Calculated properties

formula  symmetry  method  result
Zr2Os  I4/mcm  r2SCAN  density 10.05 g cm⁻³; signed distance to the hull of all other phases (positive above) 21 meV per atom; atomisation energy per atom 6.90 eV atom⁻¹; DOS at the Fermi level 0.73 per eV per atom
SnSiF6  P1  r2SCAN  ε∞ 2.45; min ω_opt(Γ) 50 cm^-1; maximum phonon frequency ω_max at Γ (with NAC) 839 cm^-1; average frequency of the IR-active modes 58 cm^-1